Compound & Symmetry & Method & Net moment [μB/atom] \\
\hline
RhIn3 & #136 & DFT-r2SCAN & 0.00 \\